Calculated properties

At the PBE level, hexagonal AuCuSn2 (#187) shows a B_0 of 75 GPa.
At the PBEsol level, rhombohedral BiO3Ru (#161) shows a computed band-gap energy of 0.00 eV.
At the PBEsol level, CsRbB2C14 (Imm2) shows an E_f of -0.12 eV per atom.
According to HSE06, a (010) slab of monoclinic Cu2InO4Sc (#12) (4.8-Å-thick slab) has a computed band-gap energy of 1.81 eV.
Experiment gives CdO (Fm-3m) a mean surface energy of 0.5 J/m² (rough surface enthalpy from heat of dissolution of powder, heat of solution calorimetry). According to SevenNet-0 (machine-learned potential), the (001) surface of CdO (Fm-3m) (7.1 Å film) has a surface energy γ of 0.53 J m-2.
At the LDA level, a 2D sheet of monoclinic Bi2Br3I3 (#8) (1 ML) (remark: doubtful: it includes the strain energy of another functional's geometry) shows an E_f of -0.86 eV per atom.
At the PBEsol level, orthorhombic Al2Cd (#71) shows a volume per atom of 18.3 Å^3/atom.
According to PBE, a (100) slab of orthorhombic CoNi2Si6 (#71) (7.6-Å-thick slab) has a surface energy γ of 1.36 J m-2.